Calculations on Cd₂Na (P6₃/mmc, no. 194) (at a pressure of 6 GPa) with DFT (PBE) yield a DOS near EF (about ±0.2 eV) of 0.304 states/eV per atom.